Calculated properties

Calculations on Ga7P2Bi2Sb3 (space group R3m) (at 6 GPa) with optPBE-vdW yield a calculated energy band gap of 0.0 eV.